First-principles data

crystal; symmetry; case; functional; remark; result
RuO2; P42/mnm; interstitial B, most stable site, B next to 4 O, B taken from B2H6 with release of H2; RPBE on rescaled r2SCAN geometries; "not checked against measurements; run without spin, though r2SCAN would give the crystal moments"; "solution energy E_sol excluding zero-point energy -1.54 eV; solution energy including r2SCAN zero-point energy -1.82 eV"
amorphous In-Ga-Zn oxide (In:Ga:Zn = 1:2:1); -; "Ga atom (bonded to 4 O; 2.98 Å from the defect) at interstitial H (charge -1; as H on metal; nearest metals Zn at 1.6 Å, Ga at 1.9 Å, Ga at 3.0 Å, Ga at 3.1 Å and Ga at 3.2 Å)"; r²SCAN; "not checked against measurements; a learned potential made the glass; usually not the lowest form at this charge; without the cell's charged background, about 0.2 eV higher per unit of positive charge; with the core hole its sign may differ"; "Ga 1s binding energy shift in the initial-state approximation, relative to the Ga mean in the pristine film -0.04 eV; Ga 1s BE shift (initial state only, same atom, defective minus pristine) 0.05 eV"
cubic silver; Fm-3m; Sn on Ag's site at the coherent twin boundary on (111); RPBE on rescaled r2SCAN geometries (VASP); not checked against measurements; segregation energy at the site closest to the fault plane (negative = bound) -0.018 eV
clean (0001) surface of ruthenium; -; "C atom (in C8H20N2Si; bonded to 3 H and C; C-C 1.53 Å; one of 3 alike) of reacted SiH2(NHtBu)2 (split into C8H21N2Si (on Ru) and H (on Ru)), θ = 0.63 nm⁻²"; RPBE ΔSCF on r2SCAN+rVV10 geometries; "not checked against measurements; other products may be lower; a charge-transfer final state, so the main line may lie higher"; core-level C 1s binding-energy shift (relative to C bonded to 3 H and C in gaseous SiH2(NHtBu)2, after adding the adsorbate-free surface's work function) -0.51 eV
reaction AlH3(N(CH3)3)* → AlH2(N(CH3)3)* + H* on Al/Cu-terminated θ-CuAl2(101); -; -; harmonic transition-state theory on rev-vdW-DF2; "this method missed its lab check on barriers; a bond is so stretched that an adsorbate may be little more than its pieces; the path may not begin at the reactant's pose; it probably has a faster way to split"; "log10 kf(200 °C) in s⁻¹ 11.0; log10 kf(300 °C) in s⁻¹ 11.4; log10 kf(400 °C) in s⁻¹ 11.6"
Ni_Al substitution at the metastable configuration of the coincidence-site-lattice interface between RuAl(110) and O-terminated α-quartz SiO2(0001); -; substituting on the most open Al site, one solute atom per 1.26 nm², matched at 10:6 surface cells, rotated by 0°, SiO2 strained by 1.1% and -1%; r²SCAN; "not checked against measurements; an idealized interface, with no sites tried inside the SiO2; the partner has distorted; the clean interface may be only metastable; the host has moments that may be an artifact; the interface was relaxed in a higher electronic state"; energy change on moving the solute from a substitutional site in bulk RuAl to the segregation site 0.31 eV
aminated monoclinic HfO2(001) surface carrying 3.8 μ-NH2 and 3.8 μ-OH groups per nm²; -; etch step *Hf + *OH + HF(g) → *Hf-F + H2O(g) (HF turning OH into H2O), surface unit cell of 1.06 nm²; ωB97M-V//r2SCAN+rVV10; "not checked against measurements; a higher saddle may lie on the way; other bonds change too; the path doesn't form the gaseous product; the surface is metastable, as it has a lower form"; effective barrier including desorption, defined as the largest rise from any state to a later state 0.37 eV
θ-tantalum nitride; -; Va_Ta–Ag_Ta pair, most stable configuration on the diffusion path; r²SCAN; not checked against measurements; "lowest principal value of the force dipole tensor (positive when it dilates the crystal) -21.5 eV; intermediate eigenvalue of the elastic dipole tensor (positive for lattice expansion) 4.7 eV; largest principal value of the elastic dipole tensor (positive for lattice expansion) 5.5 eV"
Mn at the Σ7 symmetric tilt grain boundary of bcc Mo with boundary plane (321) and tilt axis [-111]; -; most open Mo substitutional site, solute coverage 1/0.93 nm⁻²; r²SCAN; this method missed its lab check; ΔE_seg (bulk Mo substitutional reference, negative = exothermic segregation) -0.08 eV
hydroxylated wurtzite ZnO(0001), with 5.6 bridging OH per nm²; -; ordered monolayer of the silanetriol C10H7F17O3Si (O-H* + R-Si(OH)3 → O-Si(OH)2R* + H2O, R = 1H,1H,2H,2H-perfluorodecyl), 3.7 molecules/nm², 2 per cell; optB88-vdW on rev-vdW-DF2 geometries; "not checked against measurements; the polar slab has an unscreened field; the silanes aren't cross-linked; protons moved, so the layer isn't quite the equation's product; includes a rearrangement of the surface"; ΔE_rxn per molecule (vs uncoated surface + gas, negative if favourable) -2.54 eV
clean (111) surface of platinum; -; "surface Pt atom (bonded to 9 Pt, and to Ga of the adsorbate; 0.1 Å above the adsorbate-free surface's top heavy atom; one of 3 alike) beside reacted GaMe3 (split into CH3Ga (on Pt) and 2 × CH3 (on Pt)), θ = 0.94 nm⁻²"; r2SCAN+rVV10; other products may be lower; "shortest Pt-Pt bond distance 2.74 angstrom; maximum bond distance r_max(Pt–Pt) 2.85 angstrom; d(Pt–Ga_ads) 2.47 angstrom"
substitutional Mg at a top-layer Al site of the Al-terminated NiAl(100) surface; -; -; rev-vdW-DF2; "this method missed its lab check on pure metals; the clean slab may be magnetic"; Mg_Al defect formation energy with chemical potentials from solid Mg and solid Al -0.31 eV
adsorbed CCO on the Al/Cu-terminated (001) facet of the η2 phase of CuAl (lattice parameters a > c > b); -; -; r2SCAN+rVV10//rev-vdW-DF2; the same calculation in rev-vdW-DF2 missed its lab check; formation energy w.r.t. CH4(g) + H2O(g) + H2(g) 3.60 eV
initially bare ZrN(100), after adsorbing 28.6 H per nm²; -; 0.84 nm² cell; r2SCAN+rVV10; "a rebuilt layer, which a real surface needn't reach; from a provisional projection"; "baseline mean ICOHP per surviving Zr–N back bond, prior to modification, surface Zr that goes on to bond 1 added H -3.20 eV; post-modification mean ICOHP of surviving back bonds to N at surface Zr bonded to 1 added H -3.52 eV"
ordered Hf0.5Zr0.5O2; Pc; Ta_Hf–Al_Zr pair, polar orthorhombic phase, Hf and Zr in alternate (001) planes, charge +1, spin 1/2, about C1 symmetry, nucleus: Zr with 7 O at 2.04 to 2.48 Å, 2.48 Å from the atom with the most spin; HSE06; "hardly checked against measurements for such a metal; a lower, rearranged state exists; the isotropic part is numerically unsure by about 3 MHz; the isotropic part lacks core polarization"; ⁹¹Zr Fermi contact term A_iso 5.63 MHz
4H-SiC; P63mc; B on Si's site next to Ga on Si's site, in its lowest form at each charge; HSE06; "the pair may not be bound; not checked against measurements"; "lowest principal value of the defect elastic dipole, q = -2, Fermi energy at the valence-band maximum (expansion positive) -5.4 eV; intermediate principal component of the defect elastic dipole in charge state -2, Fermi energy at the valence-band maximum, positive for a defect that expands the host -4.3 eV; highest principal component of the elastic dipole tensor, P_max (charge state -2, Fermi level at the valence band maximum, positive for expansion of the host) 3.3 eV"